According to ωB97X-D3(BJ), the gas-phase protonolysis TS for NbF5 + CH3OH → Nb(CH3O)F4 + HF (singlet path) has a H-F distance (forming bond) of 1.08 Å and a H-F Mayer bond order (forming bond) of 0.59.